crystal & symmetry & system & functional & remark & result \\
\hline
hexagonal vanadium aluminium carbide (V$_2$AlC) & P6$_3$/mmc & sodium interstitial (Na$_{i}$) & DFT-r2SCAN & not checked against measurements & solution energy of Na relative to bulk Na 6.41 eV \\
tetragonal tungsten silicide (WSi$_2$) & I4/mmm & hydrogen trapped by the tungsten vacancy, H coordination: 1 Si, incl. E$_f$(V_W) vs. elemental W, H source: H$_2$ gas & RPBE on rescaled r2SCAN geometries & not checked against measurements; vacancy energies converge slowly with the cell's size in this crystal & E$_{sol}$ (no ZPE) 3.69 eV; solution energy with zero-point vibrational energy (ZPVE) evaluated at the r2SCAN level 3.73 eV \\
orthorhombic titanium disilicide (TiSi$_2$) & Fddd & osmium-on-silicon substitution (Os$_{Si}$) & DFT-r2SCAN & not checked against measurements & dissolution energy of Os with elemental bulk Os and Si as reference states 1.50 eV \\
CoSi2 & Fm-3m & interstitial O, most stable site, O taken from H2O with release of H2 & r2SCAN+rVV10 on rescaled r2SCAN geometries & not checked against measurements & E$_{sol}$ (no ZPE) 1.36 eV; solution energy with zero-point vibrational energy (ZPVE) evaluated at the r2SCAN level 1.13 eV \\
amorphous Ti$_{47}$N$_{33}$O$_{20}$ with one added Be atom & - & inserted into the largest voids, then relaxed, average over sites & RPBE on r2SCAN geometries & not checked against measurements; a learned potential made the glass; the glass settled further at some sites & solution energy relative to bulk Be 0.00 eV \\
cubic ruthenium monosilicide (RuSi) & Pm-3m & sodium-on-ruthenium substitution (Na$_{Ru}$), element-rich limits at μ$_i$ = μ$_i$(pure element) or where a vacancy formation energy reaches zero, other compounds neglected & RPBE on r2SCAN geometries & not checked against measurements & solution energy of Na under Ru-rich conditions, relative to bulk Na 3.34 eV; solution energy of Na under Si-rich conditions, relative to bulk Na 2.87 eV \\
hexagonal vanadium mononitride (VN) & P-6m2 & gold interstitial (Au$_{i}$) & DFT-r2SCAN & not checked against measurements; it pushes an atom of V off its site & solution energy of Au relative to bulk Au 15.95 eV \\
TaN & P-62m & Ru on Ta's site, the lowest of the inequivalent sites & optB86b-vdW on r2SCAN geometries & not checked against measurements; may not be converged with the cell's size & dissolution energy of Ru with elemental bulk Ru and Ta as reference states 3.22 eV \\
hexagonal titanium silicocarbide (Ti$_3$SiC$_2$) & P6$_3$/mmc & iron-on-carbon substitution (Fe$_{C}$) & optB86b-vdW on r2SCAN geometries & not checked against measurements & solution energy of Fe relative to bulk Fe and diamond 4.76 eV \\
orthorhombic iridium monosilicide (IrSi) & Pnma & sodium-on-silicon substitution (Na$_{Si}$) & PBEsol on r2SCAN geometries & not checked against measurements; may not be converged with the cell's size & dissolution energy of Na with elemental bulk Na and Si as reference states 3.85 eV \\
tetragonal moly disilicide (MoSi$_2$) & I4/mmm & niobium interstitial (Nb$_{i}$) & PBEsol on r2SCAN geometries & not checked against measurements; may not be converged with the cell's size; it pushes an atom of Mo off its site & solution energy of Nb relative to bulk Nb 7.15 eV \\
orthorhombic dinickel silicide (Ni$_2$Si) & Pnma & osmium-on-silicon substitution (Os$_{Si}$) & PBEsol on r2SCAN geometries & not checked against measurements & dissolution energy of Os with elemental bulk Os and Si as reference states 3.72 eV \\
orthorhombic molybdenum hemicarbide (Mo$_2$C) & Pbcn & oxygen trapped by the carbon vacancy, O coordination: 6 Mo, incl. E$_f$(V_C) vs. elemental C, O source: H$_2$O, H$_2$ released & r2SCAN+rVV10 on rescaled r2SCAN geometries & not checked against measurements & E$_{sol}$ (no ZPE) 1.60 eV; solution energy with zero-point vibrational energy (ZPVE) evaluated at the r2SCAN level 1.37 eV \\
cubic platinum dialuminide (PtAl$_2$) & Fm-3m & scandium-on-platinum substitution (Sc$_{Pt}$) & PBEsol on r2SCAN geometries & not checked against measurements & dissolution energy of Sc with elemental bulk Sc and Pt as reference states 4.00 eV \\
cubic titanium mononitride (TiN) & Fm-3m & cadmium-on-titanium substitution (Cd$_{Ti}$), element-rich limits at μ$_i$ = μ$_i$(pure element) or where a vacancy formation energy reaches zero, other compounds neglected & DFT-r2SCAN & not checked against measurements & solution energy of Cd under Ti-rich conditions, relative to bulk Cd 5.18 eV; solution energy of Cd under N-rich conditions, relative to bulk Cd 2.97 eV \\
interstitial Zn atom in hydrogenated amorphous silicon containing 10 at.% hydrogen & - & total charge +2, E$_F$ halfway between the band edges, sample mean over cells with the metal at each cell's lowest-energy site & PBEsol on r2SCAN geometries & not checked against measurements; a learned potential made the glass; charge or spin leaves the guest in some cells; the glass settled further in some cells & solution energy relative to bulk Zn 0.73 eV; E$_{sol}$ (ref. free Zn atom) -0.85 eV \\
cubic trinickel silicide (Ni$_3$Si) & Pm-3m & sodium-on-silicon substitution (Na$_{Si}$) & optB86b-vdW on r2SCAN geometries & not checked against measurements & dissolution energy of Na with elemental bulk Na and Si as reference states 3.90 eV \\
tetragonal Ta$_4$N$_5$ & I4/m & germanium interstitial (Ge$_{i}$) & optB86b-vdW on r2SCAN geometries & not checked against measurements & solution energy of Ge relative to bulk Ge 4.52 eV \\
amorphous Si$_4$O$_5$N$_2$ with one added Rh atom & - & total charge -1, E$_F$ halfway between the band edges, sample mean over cells with the metal at each cell's lowest-energy site & DD-PBE0 on r2SCAN geometries & not checked against measurements; a learned potential made the glass & E$_{sol}$ (ref. free Rh atom) -1.75 eV \\
cubic wolfram (W) & Pm-3n & titanium substitutional (Ti$_{W}$), most stable of the symmetry-inequivalent sites & PBEsol on r2SCAN geometries & not checked against measurements & solution energy of Ti relative to bulk Ti -0.44 eV \\
hexagonal tantalum disilicide (TaSi$_2$) & P6$_2$22 & chlorine interstitial (Cl$_{i}$), Cl at its most stable position, relative to Cl$_2$ gas & PBEsol on rescaled r2SCAN geometries & not checked against measurements & E$_{sol}$ (no ZPE) 6.26 eV; solution energy with zero-point vibrational energy (ZPVE) evaluated at the r2SCAN level 6.30 eV \\
extra Mg atom in borophosphosilicate glass with 3 B and 2 P per 14 Si & - & total charge +1, E$_F$ halfway between the band edges, sample mean over cells with the metal at each cell's lowest-energy site & PBEsol on r2SCAN geometries & not checked against measurements; the glass is a bond-switching model; charge or spin leaves the guest in some cells; an electronic state is unsure & solution energy relative to bulk Mg -0.19 eV; E$_{sol}$ (ref. free Mg atom) -1.91 eV \\
Ta2C & P-3m1 & interstitial Re & RPBE on r2SCAN geometries & not checked against measurements & solution energy of Re relative to bulk Re 7.04 eV \\
Ti2AlN & P63/mmc & Sb on N's site & DFT-r2SCAN & not checked against measurements & heat of solution of antimony (references: bulk Sb, N$_2$) 9.88 eV \\
TiC & Fm-3m & Os on Ti's site, rich limits set by the pure elements or spontaneous vacancies, ignoring other compounds & optB86b-vdW on r2SCAN geometries & not checked against measurements & solution energy of Os under Ti-rich conditions, relative to bulk Os 2.08 eV; solution energy of Os under C-rich conditions, relative to bulk Os 1.22 eV \\
hexagonal osmium (Os) & P6$_3$/mmc & platinum substitutional (Pt$_{Os}$) & optB86b-vdW on r2SCAN geometries & not checked against measurements & solution energy of Pt relative to bulk Pt 0.47 eV \\
hexagonal zirconium boride (ZrB$_2$) & P6/mmm & antimony interstitial (Sb$_{i}$) & optB86b-vdW on r2SCAN geometries & not checked against measurements; may not be converged with the cell's size; it pushes an atom of B off its site & solution energy of Sb relative to bulk Sb 12.50 eV \\
amorphous GeS2 & - & one H2O molecule, at one cell's lowest site, centred 2.41 Å from the nearest atom of the undisturbed glass, closest contact H to S 2.14 Å & r2SCAN+rVV10 & not checked against measurements; a learned potential made the glass; bonds of the glass change & energy of solution from the gas phase (negative if energetically favourable) -0.67 eV; ZPE term in the dissolution energy 0.10 eV \\
cubic hafnium mononitride (HfN) & Fm-3m & bismuth-on-nitrogen substitution (Bi$_{N}$), element-rich limits at μ$_i$ = μ$_i$(pure element) or where a vacancy formation energy reaches zero, other compounds neglected & RPBE on r2SCAN geometries & not checked against measurements & solution energy of Bi under Hf-rich conditions, relative to bulk Bi 8.76 eV; solution energy of Bi under N-rich conditions, relative to bulk Bi 9.52 eV \\
tetragonal titanium trialuminide (TiAl$_3$) & I4/mmm & vanadium-on-titanium substitution, element-rich limits at μ$_i$ = μ$_i$(pure element) or where a vacancy formation energy reaches zero, other compounds neglected & optB86b-vdW on r2SCAN geometries & not checked against measurements & solution energy of V under Ti-rich conditions, relative to bulk V 0.53 eV; solution energy of V under Al-rich conditions, relative to bulk V -1.08 eV \\
cubic trimolybdenum silicide (Mo$_3$Si) & Pm-3n & rhenium-on-molybdenum substitution (Re$_{Mo}$) & optB86b-vdW on r2SCAN geometries & not checked against measurements & dissolution energy of Re with elemental bulk Re and Mo as reference states 0.47 eV \\
Ta2N & P-31m & Sb on Ta's site, rich limits set by the pure elements or spontaneous vacancies, ignoring other compounds & RPBE on r2SCAN geometries & not checked against measurements & solution energy of Sb under Ta-rich conditions, relative to bulk Sb 4.25 eV; solution energy of Sb under N-rich conditions, relative to bulk Sb 3.07 eV \\